Calculated properties

compound; symmetry; measured; functional; formation energy [eV per atom]
Cr2 O12 S3; R-3; formation enthalpy -695.7 kcal/mol, or -1.775 eV/atom (298 K); r2SCAN+rVV10; -1.77